Computed values

With r2SCAN, we obtain for Mg on Ba's site in rhombohedral BaTiO3 (R3m) (remark: this charge state isn't settled) a nearest-neighbour distance dNN of Mg (neighbour: O), charge +3 of 2.13 Å and a magnesium displacement from the lattice site in the +3 charge state of 0.82 Å.